DFT results

| Formula | System | Theory | Remark | Result |
|---|---|---|---|---|
| clean Si(001) 2×1 | reaction GeCl2(g) → GeCl2* (addition to dangling bonds; the Ge atom bridges the two sites) at the two atoms of one dimer (bare Ge and bare Ge), surface supercell of 2.36 nm² | r²SCAN+rVV10 | this method missed its lab check on barriers; no saddle was found | E_act, measured from the start of the reaction coordinate 0.00 eV |
| Si(100)-(2×1), with one F on each dimer atom | etch step (*Si)2(*SiF)Si• + CF3I(g) → (*Si)2(*SiF)SiI + CF3(g) (the dangling bond taking I from CF3I), 1.18 nm² cell | r²SCAN+rVV10 | this method missed its lab check on barriers; no saddle was found; semilocal DFT tends to lower or remove radicals' barriers | activation energy barrier with the start of the path taken as zero 0.00 eV; max(E_later − E_earlier) over all pairs of states on the reaction pathway, desorption included 0.14 eV |
| (101)-oriented α-cristobalite SiO2 with 4.9 single surface silanol groups per square nanometer | etch step (*O)3Zr(OH) + HF(g) → (*O)3ZrF + H2O(g) (HF replacing OH; Zr in place of the reacting Si atom), in-plane cell area of 1.63 nm² | RPBE//r²SCAN+rVV10 | r2SCAN+rVV10 missed its lab check on barriers; a barrierless path may exist; a higher saddle may lie on the way; the saddle covers only a later part of the step | activation energy barrier with the start of the path taken as zero 0.21 eV; transition-state energy minus the sum of the isolated reactant energies -0.92 eV; max(E_later − E_earlier) over all pairs of states on the reaction pathway, desorption included 0.44 eV |
| amorphous Si3N4 with surface densities of 4.3 NH2 and 4.3 NH per nm² | reaction N-H* + Ru(dmpd)2 → N-Ru(dmpd)* + Hdmpd (Ru(dmpd)2 = bis(2,4-dimethylpentadienyl)ruthenium), supercell area of 1.16 nm² | r²SCAN+rVV10 | this method missed its lab check on barriers; its edge-sharing tetrahedra may be unusually reactive; one patch of a glass that a learned potential made; the slab has a lower form | surface reaction barrier starting from the adsorbed state 1.18 eV; transition-state level, with the zero of energy at the separated reactants 0.29 eV |
| bare W(110) surface | reaction Mo(C6H6)2 → Mo(C6H6)* + C6H6* at a full inhibitor layer of acetic acid (bound by AcOH → C2H3O2* + ½ H2; 7.4 per nm²), supercell area of 1.48 nm² | r²SCAN+rVV10 | not checked against measurements; a surface atom is drawn up, over an unknown barrier; from a constrained structure, not a true saddle; includes a rearrangement of the surface; its electronic state is in doubt; the inhibitors move aside, over an unknown barrier | surface reaction barrier starting from the adsorbed state 9.78 eV |
| amorphous HfO2 with 6.7 OH per 100 Å² of surface | reaction C5H7O2* + H* → Hacac at a full inhibitor layer of acetylacetone (enol) (bound by Hacac + OH* → C5H7O2* + H2O; 3.3 per nm²), supercell area of 1.19 nm² | ωB97M-V//r²SCAN+rVV10 | r2SCAN+rVV10 missed its lab check on layers' densities and losses; one patch of a glass that a learned potential made | Ea 1.68 eV; ΔE_rxn to the adsorbed products 1.26 eV; overall reaction energy to the desorbed, non-interacting products 2.98 eV; by-product desorption energy 1.73 eV |
| (0001) surface of cobalt carrying 1.2 Br per nm² on the terrace | etch step *CoBr + *Br → CoBr2(g) (the Co is an adatom, and takes Br from the terrace), cell area 0.84 nm² | rev-vdW-DF2//r²SCAN+rVV10 | not checked against measurements; a higher saddle may lie on the way; the saddle may be that of another motion | Ea 0.08 eV; Ea,rev (from the adsorbed products) 0.03 eV |